When the (001) surface of Sc₃SeS₂ in Immm (terminated by a half layer of ScSe, with S beneath) is calculated with DFT (r2SCAN), the Sc surface-atom displacement along the outward normal, referenced to the slab center is -0.40 Å and the Se surface-atom displacement along the outward normal, referenced to the slab center is 0.17 Å.

We ran r2SCAN+rVV10 on the (201̄) surface of Al₂MgBa₂As₄ in C2/m (terminated by a half layer of Mg, with As beneath) and found that its Mg surface-atom displacement along the outward normal, referenced to the slab center is -0.73 Å.

We ran DFT (r2SCAN) on the (101̄0) surface of GaZnGd in P6₃/mmc (ZnGa-terminated, with 2 Gd beneath) and found that its Zn surface-atom displacement along the outward normal, referenced to the slab center is 0.07 Å and its Ga surface-atom displacement along the outward normal, referenced to the slab center is -0.01 Å.

We ran DFT (r2SCAN) on the (101) surface of BaLaCuS3 in Pnma (ending in Cu over S and S) and found that its Cu surface-atom displacement along the outward normal, referenced to the slab center is -0.43 Å.

When the (110) surface of cubic TaScPb₂O₆ in Fm3̄m (terminated by a half layer of O, with Pb₂ScTaO₂ beneath) is calculated with DFT (r2SCAN), the O surface-atom displacement along the outward normal, referenced to the slab center is -0.13 Å.

When the (111̄) surface of β-SbO₂ in C2/c (terminated by O (out of SbO), with Sb (out of SbO) and O beneath) is calculated with DFT (r2SCAN), the O surface-atom displacement along the outward normal, referenced to the slab center is -0.02 Å.

We ran r2SCAN+rVV10 on the (100) surface of C₄H₅CdN₂O₄P in P2₁/c (terminated by H (out of CHN), with CN (out of CHN) and C₂H₂ beneath) and found that its H surface-atom displacement along the outward normal, referenced to the slab center is 0.08 Å.

We ran DFT (r2SCAN) on the (100) surface of Ti₃Zn₂O₈ in C2/m (Zn-terminated, with 4 O beneath) and found that its Zn surface-atom displacement along the outward normal, referenced to the slab center is -0.41 Å.

We ran DFT (r2SCAN) on the (101) surface of SnGa₂MgN₄ in I4̄2m (terminated by a half layer of Mg, with N beneath) and found that its Mg surface-atom displacement along the outward normal, referenced to the slab center is -0.29 Å.

We ran DFT (r2SCAN) on the (001) surface of CoHoGe₂ in Cmcm (CoHoGe2-terminated, with CoHoGe2 beneath) and found that its Ho surface-atom displacement along the outward normal, referenced to the slab center is -0.25 Å and its Co surface-atom displacement along the outward normal, referenced to the slab center is 0.00 Å.

When the (100) surface of La₄N₂Se₃ in C2/c (terminated by a half layer of Se, with Se and La beneath) is calculated with r2SCAN+rVV10, the Se surface-atom displacement along the outward normal, referenced to the slab center is -0.09 Å.

We ran r2SCAN+rVV10 on the (110) surface of simple cubic Po (Po-terminated, with Po beneath) and found that its Po surface-atom displacement along the outward normal, referenced to the slab center is -0.15 Å.

We ran DFT (r2SCAN) on the (101) surface of SnPt₄Ni₃ in I4/mmm (terminated by a half layer of Sn, with Pt beneath) and found that its Sn surface-atom displacement along the outward normal, referenced to the slab center is -0.03 Å.

We ran DFT (r2SCAN) on the (101) surface of Co₂HfSi₂ in I4/mmm (terminated by a half layer of Hf, with Co beneath) and found that its Hf surface-atom displacement along the outward normal, referenced to the slab center is -0.34 Å.

We ran DFT (r2SCAN) on the (101̄1) surface of Ru₂Ba₃O₉ in R3̄c (terminated by O (out of BaO₂), with BaO (out of BaO₂) and O beneath) and found that its O surface-atom displacement along the outward normal, referenced to the slab center is -0.07 Å.

We ran r2SCAN+rVV10 on the (100) surface of YTe₂ in P4/nmm (YTe₂-terminated, with YTe₂ beneath) and found that its Y surface-atom displacement along the outward normal, referenced to the slab center is -0.41 Å.

We ran DFT (r2SCAN) on the (112) surface of InSr₅Ge₂ in I4/mcm (terminated by a half layer of Sr, with Sr beneath) and found that its Sr surface-atom displacement along the outward normal, referenced to the slab center is -0.26 Å.

We ran DFT (r2SCAN) on the (010) surface of α-V₂Cu₃O₈ (terminated by O (out of VO₂), with VO (out of VO₂) and CuO beneath) and found that its O surface-atom displacement along the outward normal, referenced to the slab center is 0.06 Å.

We ran r2SCAN+rVV10 on the (101̄) surface of Ca₆Se₅S in C2/m (Ca₆Se₅S-terminated, with Ca₆Se₅S beneath) and found that its Ca surface-atom displacement along the outward normal, referenced to the slab center is -0.08 Å, its Se surface-atom displacement along the outward normal, referenced to the slab center is 0.06 Å and its S surface-atom displacement along the outward normal, referenced to the slab center is -0.05 Å.

We ran DFT (r2SCAN) on the (010) surface of alpha-CaZn₂P₂O₈ (O-terminated, with Zn beneath) and found that its O surface-atom displacement along the outward normal, referenced to the slab center is -0.11 Å.

When the (110) surface of GeSb₂Te₄ in Pbam (Sb-terminated, with 2 Te beneath) is calculated with r2SCAN+rVV10, the Sb surface-atom displacement along the outward normal, referenced to the slab center is -0.03 Å.

When the (110) surface of FeNiAl2 in P4/mmm (ending in half a plane of FeNi over 2 Al) is calculated with DFT (r2SCAN), the Fe surface-atom displacement along the outward normal, referenced to the slab center is 0.06 Å and the Ni surface-atom displacement along the outward normal, referenced to the slab center is -0.16 Å.

When the (001) surface of AuGeP in C2 (Ge-terminated, with Au beneath) is calculated with DFT (r2SCAN), the Ge surface-atom displacement along the outward normal, referenced to the slab center is -0.32 Å.

When the (201) surface of SnNi₂Tm₂ in P4/mbm (Ni-terminated, with Tm beneath) is calculated with DFT (r2SCAN), the Ni surface-atom displacement along the outward normal, referenced to the slab center is -0.23 Å.